First-principles data

According to PET-OMat-S (machine-learned potential), Fe-site Co (Co(Fe)) in intermetallic TiNbFe4 in F-43m (on 1 of 16 sublattice sites) has a ΔE_sub of 0.00 eV.
At the rev-vdW-DF2 level, Hg substituting for Sb in rhombohedral Sb2Te3 in R-3m (1 in 14) shows a theoretical largest E_g near the Fermi energy of 0.353 eV and a theoretical energy gap between occupied and unoccupied states of 0.000 eV. When undoped Sb2Te3 (rhombohedral, R-3m) is measured, the band gap is 0.3 eV.
According to DFT-LDA, Ir-site Au (Au(Ir)) in intermetallic Mg2IrAl3 in R-3m (on 1 of 8 sublattice sites) (remark: doubtful: it includes the strain energy of another functional's geometry) has a ΔE_sub of 1.17 eV.
At the PET-OMat-S (machine-learned potential) level, Fe6Mn3Si2Ge in Immm shows a cell volume per atom of 11.1 Å3/atom.